Relaxed structures from a DFT study of a Si dangling bond (backed by three Si, a centre of the Pb family) near the interface of SiO2 on Si(001) (model 3)

They can include metastable forms and reference structures, such as a clean host or a free molecule. Learned potentials proposed many of the starting structures, and made any amorphous part.

A reaction's end (FH7O69Si133), relaxed in HSE06:
210
Lattice="10.8886 0 0 0 10.8886 0 0.5359 0.1607 30.0152" pbc="T T T"
O 2.822 8.183 0.174
O 8.319 2.705 0.272
Si 4.411 4.115 0.644
Si 1.668 7.093 0.623
Si 3.939 9.306 0.645
Si 1.296 1.276 0.728
Si 7.251 1.561 0.789
Si 7.467 7.377 0.798
Si 9.155 9.102 0.764
Si 9.435 3.772 0.852
Si 2.833 5.412 1.865
Si 2.831 0.021 1.986
Si 8.331 5.515 1.993
Si 0.1 8.201 1.983
Si 5.586 8.205 1.96
Si 5.677 2.769 2.066
Si 8.305 10.843 2.11
Si 0.052 2.611 2.183
Si 4.23 1.381 3.336
Si 1.498 4.082 3.328
Si 4.23 6.761 3.277
Si 6.986 4.16 3.412
Si 9.724 6.787 3.391
Si 1.461 9.559 3.362
Si 6.848 9.563 3.419
Si 9.637 1.264 3.528
Si 2.86 8.148 4.646
Si 2.861 2.734 4.698
Si 0.173 5.428 4.742
Si 5.564 5.465 4.732
Si 8.286 8.164 4.696
Si 5.538 0.04 4.769
Si 8.298 2.734 4.764
Si 0.149 10.843 4.823
Si 1.508 1.373 6.094
Si 6.921 1.389 6.112
Si 4.213 4.09 6.08
Si 9.688 4.072 6.099
Si 1.528 6.809 6.07
Si 6.936 6.821 6.085
Si 4.181 9.515 6.064
Si 9.634 9.492 6.113
Si 8.304 5.438 7.424
Si 2.867 5.453 7.448
Si 0.135 8.14 7.433
Si 5.564 8.183 7.435
Si 2.845 10.881 7.437
Si 8.29 10.895 7.45
Si 0.144 2.713 7.463
Si 5.567 2.744 7.453
Si 4.204 1.369 8.777
Si 9.656 1.357 8.823
Si 1.509 4.078 8.802
Si 6.949 4.091 8.803
Si 4.224 6.817 8.817
Si 9.671 6.78 8.787
Si 1.477 9.52 8.79
Si 6.914 9.547 8.803
Si 11.027 5.422 10.148
Si 8.29 8.148 10.106
Si 5.548 10.928 10.146
Si 2.875 2.722 10.157
Si 8.291 2.728 10.181
Si 5.599 5.451 10.161
Si 2.841 8.181 10.164
Si 11.022 10.872 10.162
Si 1.52 1.349 11.501
Si 6.878 1.396 11.533
Si 4.248 4.084 11.518
Si 9.675 4.086 11.531
Si 1.5 6.77 11.506
Si 6.963 6.811 11.516
Si 9.631 9.49 11.47
Si 4.189 9.584 11.508
Si 11.06 2.704 12.837
Si 10.959 8.088 12.816
Si 5.577 8.214 12.794
Si 8.222 10.835 12.779
Si 2.91 5.445 12.869
Si 8.32 5.451 12.901
Si 2.851 10.921 12.931
Si 5.562 2.773 12.968
Si 9.6 1.309 14.039
Si 1.433 9.435 14.113
Si 1.563 4.049 14.2
Si 4.277 6.883 14.183
Si 6.898 9.515 14.217
Si 6.964 4.163 14.324
Si 9.657 6.79 14.31
Si 4.205 1.404 14.359
Si 10.872 10.746 15.362
Si 8.377 2.673 15.493
Si 2.82 8.171 15.498
Si 11.106 5.39 15.553
Si 5.757 5.76 15.638
Si 8.241 8.177 15.623
Si 5.602 10.89 15.626
Si 3.039 2.967 15.733
O 1.03 0.871 16.111
Si 10.099 3.656 16.741
Si 4.205 4.624 16.844
Si 4.015 9.646 16.838
Si 7.265 1.151 16.886
Si 1.784 6.561 16.866
Si 9.384 9.748 16.866
Si 0.805 2.022 17.221
O 2.322 2.606 17.218
Si 6.878 7.145 17.249
O 3.003 5.604 17.398
H 3.108 10.655 17.428
O 8.346 10.91 17.401
O 4.996 4 18.122
H 9.679 4.049 18.098
O 6.742 2.003 18.176
O 1.042 7.183 18.173
O 9.984 8.988 18.191
Si 5.344 8.563 18.387
O 11.193 1.266 18.566
Si 6.291 3.397 18.858
O 7.527 4.454 18.889
O 9.526 6.436 18.915
Si 10.59 7.665 18.912
Si 7.954 6.019 19.114
O 5.952 9.84 19.242
O 4.789 7.52 19.534
F 2.798 9.666 19.711
Si 10.896 1.26 20.142
H 2.119 10.208 20.071
O 5.83 3.093 20.36
O 10.989 8.115 20.417
O 9.321 1.189 20.521
O 0.668 2.584 20.737
O 7.718 6.303 20.71
Si 5.625 10.399 20.73
O 0.674 10.748 20.706
O 4.633 0.78 20.805
O 3.252 2.961 21.028
Si 4.574 7.667 21.138
Si 4.714 2.335 21.237
O 7.016 10.924 21.347
O 1.586 4.956 21.442
Si 10.875 9.406 21.369
O 3.056 7.247 21.495
Si 8.565 0.26 21.625
Si 1.791 3.343 21.608
O 4.974 9.179 21.577
O 9.312 9.714 21.614
O 5.527 6.668 21.974
Si 7.021 6.102 22.164
Si 2.34 6.075 22.337
O 6.99 4.548 22.64
O 5.219 2.527 22.763
O 0.744 9.161 22.759
O 8.736 0.936 23.07
O 1.551 2.811 23.108
O 3.47 5.244 23.14
O 7.747 6.946 23.346
O 1.353 6.716 23.436
Si 6.208 3.496 23.6
H 1.986 3.237 23.852
Si 0.665 8.077 23.954
O 10.031 7.748 24.286
O 7.211 2.556 24.445
Si 8.088 1.202 24.516
O 5.339 4.344 24.67
Si 3.925 5.109 24.67
Si 8.588 7.212 24.702
O 7.181 10.805 24.948
O 2.749 4.206 25.336
O 4.061 6.56 25.345
O 1.377 8.67 25.255
O 9.322 1.439 25.53
O 8.732 5.818 25.527
O 7.941 8.361 25.653
O 5.433 8.823 25.752
Si 6.878 9.55 25.937
H 2.855 10.613 25.899
O 0.763 2.683 26.182
Si 4.538 7.65 26.441
Si 2.15 9.447 26.44
Si 2.04 3.56 26.635
Si 10.157 2.231 26.654
O 9.36 3.609 26.99
Si 8.976 5.188 26.998
O 3.232 8.384 27.055
O 3.131 2.615 27.352
O 5.312 4.137 27.436
O 6.928 10.171 27.439
O 1.631 4.767 27.614
O 5.389 6.819 27.553
O 1.086 9.954 27.552
O 10.192 6.019 27.704
O 5.376 1.434 27.768
O 7.608 5.37 27.831
O 10.346 1.179 27.877
Si 4.58 2.813 28.032
Si 6.028 5.437 28.112
Si 6.157 0.218 28.513
Si 0.579 5.518 28.577
Si 11.026 10.764 28.579
O 9.93 9.74 29.204
O 1.383 6.708 29.315
O 5.108 10.179 29.326
H 7.721 7.29 29.382
O 7.216 0.916 29.504
O 4.417 3.119 29.613
O 10.901 4.449 29.634
O 5.777 5.348 29.717
H 2.386 2.38 29.772
O 0.97 0.347 29.875

A reaction's end (FH7O69Si133), relaxed in HSE06:
210
Lattice="10.8886 0 0 0 10.8886 0 0.5359 0.1607 30.0152" pbc="T T T"
O 2.822 8.185 0.177
O 8.319 2.708 0.271
Si 4.413 4.115 0.64
Si 1.669 7.093 0.623
Si 3.939 9.308 0.647
Si 1.296 1.278 0.728
Si 7.251 1.563 0.788
Si 7.466 7.379 0.793
Si 9.155 9.104 0.759
Si 9.437 3.772 0.851
Si 2.834 5.412 1.863
Si 2.829 0.023 1.987
Si 8.33 5.517 1.988
Si 0.098 8.202 1.98
Si 5.585 8.206 1.959
Si 5.676 2.771 2.066
Si 8.303 10.844 2.107
Si 0.049 2.609 2.184
Si 4.226 1.384 3.336
Si 1.494 4.083 3.325
Si 4.228 6.762 3.276
Si 6.983 4.163 3.409
Si 9.72 6.79 3.389
Si 1.457 9.561 3.36
Si 6.844 9.565 3.418
Si 9.632 1.264 3.527
Si 2.854 8.148 4.642
Si 2.856 2.736 4.698
Si 0.168 5.429 4.739
Si 5.559 5.467 4.731
Si 8.28 8.166 4.695
Si 5.532 0.04 4.769
Si 8.292 2.736 4.762
Si 0.143 10.843 4.822
Si 1.5 1.375 6.092
Si 6.914 1.392 6.111
Si 4.207 4.093 6.078
Si 9.68 4.074 6.096
Si 1.521 6.811 6.068
Si 6.929 6.823 6.084
Si 4.173 9.515 6.062
Si 9.628 9.494 6.113
Si 8.295 5.439 7.423
Si 2.86 5.455 7.446
Si 11.017 8.141 7.431
Si 5.555 8.184 7.434
Si 2.832 10.88 7.434
Si 8.281 10.897 7.449
Si 0.133 2.715 7.462
Si 5.559 2.746 7.451
Si 4.193 1.368 8.77
Si 9.643 1.361 8.824
Si 1.499 4.08 8.799
Si 6.938 4.094 8.804
Si 4.214 6.819 8.818
Si 9.663 6.781 8.783
Si 1.463 9.523 8.792
Si 6.904 9.549 8.8
Si 2.862 2.718 10.148
Si 11.018 5.424 10.145
Si 8.28 8.148 10.1
Si 5.535 10.929 10.141
Si 8.277 2.73 10.183
Si 5.587 5.452 10.164
Si 2.83 8.186 10.163
Si 11.003 10.873 10.167
Si 1.508 1.35 11.498
Si 6.856 1.398 11.533
Si 4.231 4.076 11.512
Si 9.665 4.088 11.529
Si 1.488 6.778 11.502
Si 6.955 6.816 11.513
Si 9.604 9.492 11.475
Si 4.178 9.589 11.509
Si 11.047 2.704 12.833
Si 10.944 8.096 12.813
Si 5.571 8.223 12.793
Si 8.182 10.831 12.787
Si 2.895 5.441 12.854
Si 8.31 5.455 12.897
Si 2.84 10.926 12.932
Si 5.537 2.769 12.973
Si 9.583 1.299 14.02
Si 1.422 9.441 14.111
Si 1.545 4.06 14.192
Si 4.285 6.863 14.159
Si 6.949 4.16 14.31
Si 9.644 6.799 14.305
Si 6.854 9.526 14.252
Si 4.172 1.411 14.38
Si 10.867 10.761 15.358
Si 8.358 2.665 15.465
Si 2.803 8.124 15.454
Si 11.08 5.388 15.55
Si 5.761 5.758 15.633
Si 8.243 8.196 15.623
Si 3.01 2.993 15.738
Si 5.541 10.9 15.689
O 0.999 0.946 16.05
Si 10.051 3.666 16.73
Si 7.263 1.163 16.89
Si 4.212 4.632 16.852
Si 1.774 6.545 16.853
Si 3.975 9.538 16.863
Si 9.391 9.762 16.875
Si 0.757 2.042 17.213
O 2.256 2.671 17.211
Si 6.909 7.133 17.247
O 3.005 5.613 17.398
O 8.333 10.911 17.395
F 2.845 10.382 17.643
O 5.033 4.047 18.129
H 9.606 4.077 18.07
O 1.053 7.211 18.148
O 6.813 2.053 18.178
O 9.977 8.997 18.199
H 3.904 1.575 18.276
H 4.559 1.241 18.368
Si 5.363 8.517 18.401
O 11.147 1.257 18.533
Si 6.312 3.419 18.878
O 9.553 6.455 18.946
Si 10.615 7.689 18.92
O 7.541 4.481 18.953
Si 7.982 6.041 19.143
O 5.912 9.829 19.246
O 4.795 7.486 19.551
Si 10.912 1.239 20.125
O 5.829 3.07 20.362
O 11.064 8.138 20.405
O 9.332 1.171 20.518
O 0.672 2.594 20.683
O 7.73 6.354 20.731
O 0.708 10.776 20.712
Si 5.646 10.369 20.758
O 4.667 0.749 20.88
O 3.258 2.934 21.034
Si 4.58 7.629 21.155
Si 4.721 2.32 21.257
O 7.062 10.832 21.348
O 1.596 4.941 21.425
Si 10.96 9.435 21.362
O 3.053 7.228 21.488
Si 8.608 0.225 21.627
Si 1.786 3.323 21.583
O 4.944 9.154 21.571
O 9.384 9.698 21.638
O 5.533 6.646 22
Si 7.04 6.11 22.183
Si 2.333 6.055 22.334
O 7.024 4.55 22.639
O 5.23 2.545 22.776
O 0.817 9.158 22.757
O 8.733 0.928 23.066
O 1.523 2.8 23.084
O 3.47 5.236 23.139
O 1.344 6.695 23.429
O 7.745 6.959 23.368
Si 6.23 3.508 23.604
H 1.976 3.208 23.825
Si 0.684 8.074 23.943
O 10.04 7.773 24.265
O 7.226 2.562 24.448
Si 8.095 1.201 24.513
O 5.363 4.37 24.665
Si 3.935 5.111 24.667
Si 8.608 7.23 24.708
O 7.184 10.81 24.954
O 2.771 4.196 25.337
O 4.058 6.566 25.34
O 1.389 8.638 25.263
O 9.331 1.437 25.525
O 8.762 5.833 25.528
O 7.965 8.373 25.667
O 5.45 8.817 25.746
Si 6.889 9.553 25.94
H 2.847 10.608 25.883
O 0.772 2.683 26.171
Si 4.547 7.65 26.436
Si 2.154 9.44 26.436
Si 10.167 2.232 26.645
Si 2.046 3.559 26.63
O 9.372 3.612 26.983
Si 8.986 5.19 26.996
O 3.249 8.393 27.058
O 3.128 2.611 27.359
O 5.312 4.133 27.433
O 6.929 10.17 27.445
O 5.394 6.815 27.547
O 1.09 9.949 27.547
O 1.631 4.767 27.606
O 10.194 6.02 27.717
O 5.375 1.432 27.767
O 7.611 5.364 27.819
O 10.357 1.182 27.872
Si 4.579 2.81 28.032
Si 6.032 5.432 28.105
Si 6.157 0.219 28.514
Si 0.585 5.515 28.578
Si 11.033 10.765 28.573
O 9.933 9.746 29.201
O 1.39 6.705 29.314
O 5.108 10.182 29.33
H 7.717 7.291 29.378
O 7.214 0.92 29.505
O 4.421 3.117 29.613
O 10.912 4.444 29.637
O 5.783 5.345 29.711
H 2.387 2.388 29.779
O 0.979 0.347 29.868
